Compound & Symmetry & Method & Result \\
\hline
Ra2LaMoO6 & C2/m & r²SCAN+U shifted to the HSE06 gap & n(589 nm) at 4° from the b axis 2.27; principal index of refraction at λ = 589 nm with vibration direction 11° from c 2.27; refractive index (589 nm, nearly ⊥ bc plane) 2.30 \\
Rh2CuAl3 & Cmmm & r²SCAN & shortest Rh–Al bond length 2.56 Å; shortest Cu–Al bond length 2.57 Å \\
BaBiAsO6 & P312 & r²SCAN & average volume per atom 15.5 Å3/atom \\
Bi3WO7 & C2 & r²SCAN+U & largest sphere-integrated spin magnetic moment 0.38 μ_B; energy of the most stable non-altermagnetic spin configuration with respect to the most stable altermagnetic one -20 meV per magnetic atom \\
K3LaEr2S6 & C2/m & r²SCAN+rVV10 & conduction-band density-of-states effective mass 1.4 mₑ; effective density of states for electrons at room temperature 4.1e+19 per cm³; energy offset of the second conduction band from the first 0.31 eV; hole mass 1.0 mₑ; valence band DOS mass 1.8 mₑ; effective density of states in the valence band at room temperature 6.3e+19 per cm³ \\
Nd3CuGeSe7 & P63 & r²SCAN+rVV10 & me* 0.65 mₑ \\
1T-VSeS & P3m1 & r²SCAN+rVV10 & vanadium 3d occupation number per atom 3.8; occupied V 3d band center relative to the Fermi level -2.77 eV; selenium 4p occupation number per atom 4.3; occupied Se 4p band center relative to the Fermi level -3.29 eV; sulfur 3p occupation number per atom 4.5; occupied S 3p band center relative to the Fermi level -3.68 eV \\
Y5Fe2Bi & I4/mcm & r²SCAN & Y 4d partial density of states at the Fermi level per eV per Y atom 0.44; Fe 3d partial density of states at the Fermi level per eV per Fe atom 0.24; Bi 6s partial density of states at the Fermi level per eV per Bi atom 0.004; Bi 6p partial density of states at the Fermi level per eV per Bi atom 0.064 \\
Ag2P2O7 & C2/m & r²SCAN & shear modulus G 34.1 GPa; Young's modulus E 90.4 GPa; Poisson ratio 0.33; ρ 4.65 g/cm^3; bulk modulus under hydrostatic loading 72.0 GPa; universal anisotropic index 3.2 \\
Au4In2Bi3 & C2/m & r²SCAN+rVV10 & calculated electronic band gap 0.00 eV \\
Cs3HoSb2 & Ibam & r²SCAN+rVV10 & shortest Ho–Sb bond length 3.02 Å; shortest Cs–Sb bond length 3.80 Å \\
Al2SnO(BO3)2 & R32 & r²SCAN shifted to the HSE06 gap & absorption threshold for vertical transitions at α = 1 μm⁻¹ 5.18 eV; calculated onset energy in excess of the band gap Eg 0.12 eV; absorption threshold for vertical transitions at α = 10 μm⁻¹ 5.18 eV; optical absorption coefficient for vertical transitions at a wavelength of 589 nm 0.00 per μm; ideal solar cell efficiency for a 0.5 μm thick absorber with direct absorption only 0.0 % \\
CoVI6 & C2/m & r²SCAN+U+rVV10 & cobalt site moment 2.56 μ_B; vanadium site moment 1.97 μ_B \\
TaAu5 & C2/m & r²SCAN & R(450 nm) 47 %; R(550 nm) 55 %; R(633 nm) 59 %; R(650 nm) 60 % \\
CaSn(PO4)2 & C2/c & r²SCAN & valence-band separation Ev1 − Ev2 0.00 eV \\
SrCuTeO5 & C2/c & HSE06 & calculated min. direct gap 3.25 eV; calculated band gap with SOC 3.16 eV \\
Y3Rh4Sn & R-3m & r²SCAN & average volume per atom 19.0 Å3/atom \\
Sr2LaYS4 & P2/m & r²SCAN+rVV10 & ρλ figure of merit along the worst transport axis 24.6 ×10⁻¹⁶ Ω m² \\
CaCo2GeAs & I4mm & r²SCAN & magnitude of e²qQ/h at the Co site 26.2 MHz; frequency of the uppermost Co NQR line 5.43 MHz; electric field gradient Vzz at Ge 11.3 ×10²¹ V/m²; Ge quadrupolar asymmetry parameter ηQ 0.12; magnitude of e²qQ/h at the Ge site 53.6 MHz; frequency of the uppermost Ge NQR line 8.92 MHz \\
La5AsS4 & I4/mmm & r²SCAN+rVV10 & reflection dip wavelength λ_dip 570 nm; reflectance at the dip 15 % \\
La5RhSe4 & I4/mmm & r²SCAN+rVV10 & average Bader charge of La 1.52 e; average Bader charge of Rh -1.73 e; average Bader charge of Se -1.47 e \\
Rb2AlPu3O12 & R-3m & r²SCAN & calculated electronic band gap 0.89 eV \\
La3Rh7As4 & C2/m & r²SCAN & La 5d partial density of states at the Fermi level per eV per La atom 0.40; La 4f partial density of states at the Fermi level per eV per La atom 0.080; Rh 4d partial density of states at the Fermi level per eV per Rh atom 0.73; As 4s partial density of states at the Fermi level per eV per As atom 0.018; As 4p partial density of states at the Fermi level per eV per As atom 0.42 \\
IrCuCdH6 & C2 & r²SCAN & conduction-band density-of-states effective mass 1.3 mₑ; effective density of states for electrons at room temperature 3.5e+19 per cm³; energy offset of the second conduction band from the first 0.90 eV; hole mass 0.57 mₑ; valence band DOS mass 1.7 mₑ; effective density of states in the valence band at room temperature 5.7e+19 per cm³ \\